First-principles data

We ran RPBE on Ni-for-Si substitution at the (112)[11̄0] symmetric tilt grain boundary in MoSi₂ with the C11b structure (A = 0.82 nm² per solute) (remark: not checked against measurements; the solute relaxes over 1 Å off that site) and found that its lowest segregation energy, referenced to a substitutional site in bulk MoSi₂ (negative values favour segregation) is -1.06 eV.
When the reaction Si-O + HF → Si-F + H-O of one molecule with one Si-O bond in amorphous phase of MgSiO₃ (at one 1.59 Å bond between the attacked Si (bonded to 4 O) and the leaving O (bonded to 1 Si and 2 Mg, at 90° and 135° to the bond), selected for its low transition state) is calculated with PBE0-D3(BJ) on r2SCAN+rVV10 geometries (remark: barely checked against measurements; a learned potential made the glass; other bonds change too; probably about 0.2 eV too low, to judge by coupled cluster on molecules; the search is unsure in glasses with a metal; the highest of 2 saddles; the attacked bond doesn't fully break; counted from a lower form of the glass), the barrier height ΔE‡ relative to the infinitely separated molecule and glass is -0.18 eV.
When the reaction Cu(hfac)* + O* → Cu(CF3C(O)CC(CF3)O)* + OH* on Cu(111) (hfac: hexafluoroacetylacetonate) is calculated with optB88-vdW//rev-vdW-DF2 (remark: the same calculation in rev-vdW-DF2 missed its lab check), the Ea relative to separately adsorbed reactants is 1.69 eV.
When a Zn atom (bonded to 4 O; 2.39 Å from the defect) at interstitial H (charge +1; as a hydroxyl; nearest metals Zn at 2.4 Å, In at 2.7 Å, Ga at 2.8 Å, In at 2.8 Å and Zn at 3.0 Å) in amorphous mixed oxide of indium, gallium and zinc in the atomic proportions 5:1:3 is calculated with LAK on r2SCAN geometries (remark: such values missed their lab check; a learned potential made the glass), the QCC C_Q for Zn-67 is 19.4 MHz.
We ran PBE0-D3(BJ) on the gas-phase reaction TeH(OEt) → TeH2 + MeCHO and found that its imaginary frequency of the transition state (absolute value) is 1082 cm⁻¹, its length of the C-H bond being cleaved at the first-order saddle point is 1.768 angstrom, its length of the Te-O bond being cleaved at the first-order saddle point is 2.195 angstrom and its RTS(Te-H) for bond formation is 1.921 angstrom.
We ran RPBE on the Σ31 (651)[-111] symmetric tilt grain boundary in bcc Mo (remark: the same calculation in r2SCAN missed its lab check) and found that its grain boundary energy per unit area is 1.618 J m-2.
When a sodium atom occupying a calcium lattice site (NaCa) in fluorite calcium difluoride (charge -1, atom: F with 3 Ca at 2.30 Å and 1 Na at 2.43 Å, 2.4 Å from the defect) is calculated with r2SCAN ΔSCF (remark: such values missed their lab check, which had only other elements), the F 1s binding energy shift with respect to the pristine bulk is -0.90 eV, the initial-state component of the fluorine 1s XPS chemical shift, referenced to the defect-free host is -0.93 eV and the final-state contribution to the F 1s core-level shift relative to the perfect crystal is 0.03 eV.
We ran transition-state theory on HSE06-D3(BJ)//r2SCAN+rVV10 on tricarbonyl(trimethylenemethane)ruthenium adsorbed on a full inhibitor layer of trimethoxy(propyl)silane (bound by Si(nPr)(OMe)3 + H* → SiC5H13O2* + CH4O; 2.3 per nm²) on hydroxylated monoclinic ZrO₂(1̄11) with 4.5 bridging OH nm⁻² (cell footprint 1.33 nm², gas pressure set to 10 Pa) (remark: not checked against measurements; with estimated vibrations) and found that its log10 θeq of the intact molecule at 250 °C, neglecting reactions is -8.9.